{"compound": "ZnPdLa₂", "space_group": "P2₁/m", "system": "magnesium at the zinc position (Mg_Zn), 1 in every 8 substituted", "method": "PET-OMat-S (machine-learned potential)", "substitution energy E_sub [eV]": 0.8}
{"compound": "AlNbC", "space_group": "P4/nmm", "system": "neutral niobium vacancy (V_Nb), 48-atom simulation cell", "method": "optB88-vdW", "electronic DOS in a window of about ±0.4 eV centered on the Fermi energy [states/eV per atom]": 0.438}
{"compound": "Co₂YLa", "space_group": "Amm2", "method": "DFT-PBEsol", "electronic DOS in a window of about ±0.4 eV centered on the Fermi energy [states/eV per atom]": 1.183}
{"compound": "Hf3RhCo2", "space_group": "P4/mmm", "system": "neutral Co-on-Hf antisite (8-fold site), 24-atom cell, from the pure elements", "method": "r2SCAN+rVV10", "formation energy [eV]": 1.8}
{"compound": "orthorhombic strontium tin oxide", "space_group": "Pnma", "method": "HSEsol", "calculated maximum bandgap in the neighbourhood of the Fermi energy [eV]": 3.806, "calculated E_gap (HOMO-LUMO) [eV]": 3.806, "experiment": "band gap 4.27 eV (orthorhombic perovskite, indirect)"}
{"compound": "Ca2Ag3In2", "space_group": "C2/m", "system": "(100) surface, 5.1 Å film", "method": "DFT-r2SCAN", "average nearest-neighbor distance [angstrom]": 2.911, "geometric slab thickness excluding atomic radii [angstrom]": 3.240, "minimum atomic pair distance r_min [angstrom]": 2.755}
{"compound": "VZr₄Hf₃N₈", "space_group": "R-3m", "system": "neutral zirconium vacancy (Vac_Zr) (site 2 of 2), 32-atom supercell, referenced to the pure elements", "method": "MACE-MPA-0 (machine-learned potential)", "formation energy [eV]": 1.9}
{"compound": "MoTaS₃Se", "space_group": "P-3m1", "system": "neutral selenium vacancy (V_Se), 36-atom simulation cell", "method": "rMS-RPBEl", "electronic DOS in a window of about ±0.4 eV centered on the Fermi energy [states/eV per atom]": 0.288}